DFT results

According to optB86b-vdW, InGa$_3$N$_2$As$_2$ (R3m) has a calculated bandgap energy of 0.00 eV.

At the DFT (PBEsol) level, ZrWMo2Si8 (P4/mmm) shows a volume per atom of 14.0 Å^3/atom.

According to MGGAC, Br1 I1 Na4 O1 (I4mm) has an effective mass of electrons of 0.35 m_0.

At the HSE03 level, SrPt$_2$SiAl (I$\bar{4}$m2) shows a calculated bandgap energy of 0.00 eV.

At the DFT (PBEsol) level, RhPt2Sn (P4/mmm) (-2.4% uniaxial strain along [110]) shows a volume per atom of 15.5 Å^3/atom.

According to r²SCAN+rVV10, Ge$_3$SnC$_4$ (P$\bar{6}$m2) has a crystallographic density D$_x$ of 4.801 g/cm^3, an average nearest-neighbor distance of 1.920 Å, a lattice constant a of 3.325 Å and an average Sn-site bond length (3 nearest neighbors) of 1.920 Å.

According to DFT-LDA, HfMoS4 (C2/c) has an average DOS within approximately ±0.4 eV of the Fermi level of 0.480 states/eV per atom.

According to TM, the Mo-Pt-Al compound MoPtAl$_2$ (P4/mmm) (at the lattice parameters of MoCuAl$_2$) has an average DOS within approximately ±0.2 eV of the Fermi level of 0.711 states/eV per atom and an average electron speed at the Fermi level of 2.970 10⁵ m/s.